DFT results

Task: estimate the r²SCAN result for La4Rh3Pt [Pmm2].
Answer: interband ε2 (0.5 eV) 34, interband ε2 (0.75 eV) 31, interband ε2 (1 eV) 32, interband ε2 (1.25 eV) 29, interband ε2 (1.5 eV) 27 and interband ε2 (2 eV) 25

Q: What does r²SCAN give for FeAl3Si2 [I4cm]?
A: The interband ε2 (3 eV) is 30 and the interband ε2 (5 eV) is 16.